Q: What does r2SCAN ΔSCF give for the complex formed by a Li interstitial and Zn on the Ga site in monoclinic gallia (charge 0, on the Ga site with 6 O at 1.94 to 2.07 Å, atom: Li with 4 O at 1.81 to 2.11 Å, 1 Zn at 2.25 Å and 1 Ga at 2.33 Å, part of the defect) (remark: such values missed their lab check, which had only other elements)?
A: The Li 1s core-level shift with respect to Li_Ga in the -2 charge state is 1.33 eV, the initial-state contribution to the Li 1s core-level shift relative to substitutional Li on the Ga site in charge state -2 is 1.81 eV and the Li 1s XPS shift due to final-state effects (referenced to lithium substituting for gallium in the -2 charge state) is -0.48 eV.